Computed values

Calculations on NbSb3O8 [Pc, monoclinic] with HSE06 yield a calculated band-gap energy of 3.11 eV.
With HSE06, we obtain for CoNb2O6 [P42/mnm] a calculated band-gap energy of 3.07 eV.
Calculations on Zn2HgMgO4 [I-42m, tetragonal] with HSE06 yield a calculated band-gap energy of 1.77 eV.
With HSE06, we obtain for Cs6BaCl8 [Fm-3m] a calculated band-gap energy of 6.19 eV.
With HSE06, we obtain for Sn2MnO6 [P4_2/mnm, tetragonal] a calculated band-gap energy of 2.47 eV.
Calculations on La3AsS2 [Immm, orthorhombic] with r2SCAN yield a calculated band-gap energy of 0.00 eV.
With r2SCAN+rVV10, we obtain for MnInAlS4 [I-4] a calculated band-gap energy of 2.46 eV.
With HSE06, we obtain for Cs2Sn2O3 [Pnma] a calculated band-gap energy of 3.41 eV.
Calculations on GaZn2AgSe4 [I-42m, tetragonal] with HSE06 yield a calculated band-gap energy of 1.88 eV.
Calculations on Mn2GeO6 [P-31m, trigonal] with HSE06 yield a calculated band-gap energy of 3.01 eV.
Calculations on dipotassium pentafluoroaluminate [P4/mmm, tetragonal] with HSE06 yield a calculated band-gap energy of 8.66 eV.
Calculations on Li3Sb2B3O9 [P2_1/c, monoclinic] with r2SCANh yield a calculated band-gap energy of 4.54 eV.